Ca$_2$InN in Cmcm, (001) facet
functional: r²SCAN
vacuum work function: 3.33 eV

Co$_3$CdN in Pm$\bar{3}$m, (111) facet
functional: r²SCAN
vacuum work function: 4.90 eV

Sc$_3$Cu$_2$Ag in P4/mmm, (103) facet
functional: r²SCAN+rVV10
vacuum work function: 3.70 eV

In$_4$As$_3$Se in Pm$\bar{3}$m, (110) facet
functional: r²SCAN+rVV10
vacuum work function: 4.52 eV

Mn24Ni5 in C2, (001) surface
functional: r²SCAN
vacuum work function: 3.63 eV

Bi-I, (01$\bar{1}$5) facet
functional: r²SCAN
vacuum work function: 4.20 eV
expt.: Bi (A7, R-3m): work function 4.36 eV (photoelectric)

Fe$_5$Co$_6$Al in Immm, (101) facet
functional: r²SCAN
vacuum work function: 4.37 eV

Ta4Ga2C in Pbam, (061) surface
functional: r²SCAN
vacuum work function: 3.93 eV